First-principles data

crystal & space group & case & theory & remark & result \\
\hline
low quartz (silicon dioxide) & - & interstitial hydrogen adjacent to interstitial hydrogen, charge 0, C2 symmetry, atom: one of the defect's two H, with 1 H as neighbours & r2SCAN & - & Einstein frequency along the stiffest axis (all other atoms fixed) 3215 1/cm; Einstein wavenumber along the intermediate principal axis (all other atoms fixed) 833 1/cm; lowest principal Einstein frequency of the atom with the rest of the lattice held fixed 483 1/cm \\
4H-SiC & P63mc & P on Si's site next to a vacancy of Si, 4H polytype, charge 0, Cs symmetry, atom: the defect's P, with 4 C as neighbours & PBEsol at r2SCAN's lattice & the ground state's spin is unsure & Einstein frequency along the stiffest axis (all other atoms fixed) 525 1/cm \\
silicon-I & - & interstitial lithium, charge +1, Td symmetry, atom: the defect's Li, with 10 Si as neighbours & RPBE at r2SCAN's lattice & - & Einstein frequency along the stiffest axis (all other atoms fixed, 64-site supercell, single k-point) 402 1/cm \\